Calculations on a neutral Ba interstitial in BaOsTeO6 [P312] (27-atom cell) with HSE (remark: doubtful) yield a computed widest gap in the density of states around EF of 0.687 eV.
With MS0, we obtain for molybdenum incorporated on the zirconium sublattice (MoZr) in cubic Ba2ScZrO6 [Fm-3m] (1 in every 4 substituted) a net spin magnetic moment per cell of 0.003 μB and a largest on-site spin moment of 0.000 μB.